Calculated properties

At the TPSS level, ScIn3O6 (R3) (remark: doubtful: it includes the strain energy of another functional's geometry) shows a formation energy of -2.10 eV per atom.

At the DFT-PBEsol level, rock-salt SrO (under uniaxial strain of -1% in the [001] direction) shows an energy relative to the unstrained cell of 0.984 meV/atom and a uniaxial stress, positive in tension of -1.763 GPa.